First-principles data

- ScZr3Co4 (space group Pmmm): DFT-r2SCAN elastic constant (C11) 227 GPa, elastic constant (C12) 77.2 GPa, elastic constant (C13) 77.1 GPa, elastic constant (C22) 220 GPa, elastic constant (C23) 86.2 GPa, elastic constant (C33) 219 GPa